| formula | space group | system | theory | remark | result |
|---|---|---|---|---|---|
| NbAsO5 | P4/n | Ge substituting for Nb, 1 in 8 | HSE06 | - | theoretical E_gap (HOMO-LUMO) 2.887 eV; net spin magnetisation per cell 1 μ_B; maximum site-projected spin moment 0.758 μ_B |
| La3In2Ga2 | C2/m | (010) surface, 6.2 Å film | BEEF-vdW | - | density of states within about 0.2 eV of the Fermi energy 1.025 states/eV per atom |
| rhombohedral Ga5InSb6 | R3, No. 146 | neutral Sb interstitial, 24-atom host supercell | r2SCAN+SOC | - | theoretical E_gap (HOMO-LUMO) 0.000 eV |
| orthorhombic Rh2HgPdO6 | Cmmm, No. 65 | S substituting for O (2-fold site), 1-in-18 replacement | r2SCAN+D3(BJ) | - | substitutional energy 1.27 eV |
| orthorhombic Sc5Si2Te | Fmmm, No. 69 | I substituting for Te, 1-in-4 replacement | HSE06 | - | substitutional energy 1.69 eV |
| rhombohedral In2TeS | R3m, No. 160 | 2D sheet, 1L | rVV10 | - | cleaving energy 0.34 J m⁻² |
| monoclinic Ag2Ba4N (0 1 0) | P2_1/m, No. 11 | d_slab = 11.5 Å | MS-PBEl | doubtful: it includes the strain energy of another functional's geometry | E_surf 0.28 J m⁻² |
| monoclinic BiAgF5 | C2/c, No. 15 | Cu substituting for Ag, 1-in-4 replacement | PET-OMat-S (machine-learned potential) | - | substitutional energy -1.03 eV |
| rhombohedral AlBiO3 | - | Sb substituting for Bi, 12.5% Sb doping | HSE06 | - | length of lattice vector a 5.370 Å; c-axis length 13.44 Å; average distance from the dopant site to its 6 nearest neighbors 2.377 Å; per-atom volume change ΔV/V0 0.544 % |
| rhombohedral WV6O12 (10-11) | R-3, No. 148 | d_slab = 11.2 Å | HSE06 | doubtful: it includes the strain energy of another functional's geometry | E_surf 1.28 J m⁻² |
| RbNa2Bi | Fm-3m | (110) surface, 11.3 Å film | r2SCAN | - | electron affinity χ 2.31 eV |
| cubic Pd3YSe4 | Pm-3n, No. 223 | neutral interstitial O, 32-atom host supercell | PBEsol | doubtful | net spin magnetisation per cell 0.367 μ_B; maximum site-projected spin moment 0.246 μ_B |